Simulation summary

RPBE//r2SCAN+rVV10 run on pristine Ru(0001), full inhibitor layer of octylphosphonic acid (bound by OctPO3H2 → PC8H18O3* + ½ H2), 1.57 nm² slab cell, inhibitor loading 5.7 molecules/nm² (remark: r2SCAN+rVV10 missed its lab check on layers' densities and losses) finished: average reaction energy per molecule = 0.50 eV
transition-state theory on optB88-vdW//r2SCAN+rVV10 run on pristine (100) surface of TiN, reaction Mo(CO)6 → Mo(CO)5* + CO* at a full inhibitor layer of methanesulfonic acid (bound by MeSO3H → CH3SO3* + ½ H2; 5.6 per nm²), less one molecule per cell,, 1.78 nm² slab cell, gas phase at 10 Pa (remark: not checked against measurements; a surface atom is drawn up, over an unknown barrier; from a constrained structure, not a true saddle; its electronic state is in doubt; with estimated vibrations) finished: log10 of the rate constant from the adsorbed state in s⁻¹ at 250 °C = -30.5
transition-state theory on optB88-vdW//r2SCAN+rVV10 run on amorphous SiO2 with 4.1 OH per nm², reaction O-H* + RuO4 → O-RuO3(OH)* at a full inhibitor layer of (dimethylamino)dimethyl(octyl)silane (bound by SiMe2(nOct)(NMe2) + H* → SiC10H23* + C2H7N; 2.8 per nm²), 1.45 nm² cell, gas at 10 Pa (remark: not checked against measurements; an unconfirmed saddle; one patch of a glass that a learned potential made; the slab has a lower form; with estimated vibrations) finished: log10 of the rate constant from the adsorbed state in s⁻¹ at 250 °C = -5.9
transition-state theory on r2SCAN+rVV10 run on amorphous HfO2 surface with an OH density of 6.7 nm⁻², HfCl4 adsorbed on a full inhibitor layer of 1,2,4-triazole (bound by triazole + OH* → C2H2N3* + H2O; 4.2 per nm²), slab cell with a surface area of 1.19 nm² (remark: not checked against measurements; one patch of a glass that a learned potential made; with estimated vibrations) finished: Arrhenius activation energy of molecular desorption at 250 °C = 1.38 eV, log10 of the prefactor of molecular desorption in s⁻¹ at 250 °C = 18.2, log10(k_des/s⁻¹) for molecular desorption at 150 °C = 1.7, log10(k_des/s⁻¹) for molecular desorption at 250 °C = 4.9, log10(k_des/s⁻¹) for molecular desorption at 350 °C = 7.0
optB88-vdW//r2SCAN+rVV10 run on pristine Cu(111), reaction HfCp(NMe2)3 → C11H22HfN3* + H* (by C-H scission; HfCp(NMe2)3 = (cyclopentadienyl)tris(dimethylamido)hafnium) at a full inhibitor layer of butanoic acid (bound by nPrCOOH → C4H7O2* + ½ H2; 6.1 per nm²), less one molecule per cell,, slab cell with a surface area of 1.48 nm² (remark: not checked against measurements; a higher saddle may lie on the way; an unconfirmed saddle; the inhibitors move aside, over an unknown barrier) finished: TS energy relative to separated reactants = 2.15 eV, activation barrier relative to the adsorbed state = 2.98 eV, inhibitor-induced shift in transition-state energy (inhibited minus uninhibited surface, each at its best site) = 2.68 eV
rev-vdW-DF2//r2SCAN+rVV10 run on pristine W(110), reaction Hf(NMe2)4 → C8H23HfN4* + H* (by C-H scission; Hf(NMe2)4 = tetrakis(dimethylamido)hafnium) at a full inhibitor layer of butylsilane (bound by SiH3(nBu) → SiC4H11* + ½ H2; 4.7 per nm²), slab cell with a surface area of 1.48 nm² (remark: not checked against measurements; a product has no bond to the surface, and might desorb) finished: final-state energy with products adsorbed, relative to reactants at infinite separation = 1.27 eV